LAK ΔSCF on r²SCAN geometries run on amorphous InGaZnO4 (cooled at 3 K/ps), In atom (neighbours O at 2.10, 2.15, 2.23, 2.32 and 2.50 Å; H at 1.77 Å; nearest metal Zn at 2.78 Å; 1.77 Å from the defect) at an O vacancy holding one H (charge -1; as H on metal; the missing O was bonded to 2 In and 1 Ga; nearest metals Ga at 1.7 Å, In at 1.8 Å, In at 2.2 Å, Ga at 3.3 Å and Zn at 3.5 Å) (remark: not checked against measurements; a learned potential made the glass; it may ionize in a larger cell; metals trap two of the electrons, and in HSE06 such forms are almost never as stable as charge +1; without the cell's charged background, about 0.2 eV higher per unit of positive charge) finished: In 3d binding energy relative to the average for indium in the defect-free film = -0.31 eV